| compound | symmetry | functional | remark | formation enthalpy [eV per atom] | lab value |
|---|---|---|---|---|---|
| Ge2Ga2Se5 | P-3m1 | MS2 | doubtful: it includes the strain energy of another functional's geometry | -0.3 | - |
| LiIn | Pm-3m | DFT (LDA) | - | -0.4 | - |
| RuWO5 | P4/nmm | vdW-DF-C09 | doubtful: it includes the strain energy of another functional's geometry | -1.5 | - |
| zircon-type TmVO4 | - | PBE+U | - | -3.2 | - |
| 4H-ZnS | P63mc | PBE+D3(BJ) | doubtful: it includes the strain energy of another functional's geometry | -0.9 | ZnS (zincblende, F-43m): formation enthalpy -206 kJ/mol (298.15 K) |
| SnSi5 | P2/m | DFT-PBE | - | 0.1 | - |
| La2RuAlO6 | I4/m | DFT-PBE | doubtful: it includes the strain energy of another functional's geometry | -2.6 | - |
| Sn2GeSi | Pmm2 | SevenNet-0 (machine-learned potential) | doubtful: it relaxed to a cell whose proportions differ from the given one's by over 8% | 0.1 | - |
| GeBi3SbS7 | P3m1 | DFT-r2SCAN | doubtful: it includes the strain energy of another functional's geometry | -0.3 | - |
| AlBiO2Te | I4mm | MACE-MPA-0 (machine-learned potential) | - | -1.4 | - |
| SiGe | Cm | DFT-PBEsol | - | 0.0 | - |
| Ti5C2N3 | R-3m | DFT-PBEsol | - | -1.6 | - |